Simulation summary

- In4GaAlP6 (Cm), +3% uniaxial strain along [100], other dimensions held: PBE average electron effective mass 0.05 m₀
- clinopyroxene MgGeO3 (C2/c), at 1.5 GPa: rev-vdW-DF2 average electron effective mass 0.35 m₀
- CO2 (P3221), at 10 GPa: PBEsol (remark: doubtful) average electron effective mass 1.06 m₀
- BaSrF2Cl2 (Imma, orthorhombic), uniaxial [010] strain of -0.5%: PBE+D3(BJ) average electron effective mass 0.56 m₀
- RbLiTaNbO6 (R3, rhombohedral), constrained to the KLiTaNbO6 lattice: LDA (remark: doubtful) average electron effective mass 2.70 m₀
- ZrSiO4 (Pmc21): r2SCAN (remark: doubtful) average electron effective mass 1.54 m₀
- La2LuAlO6 (R3): PBE average electron effective mass 0.62 m₀
- HfZr3O8 (C222): r2SCAN average electron effective mass 0.63 m₀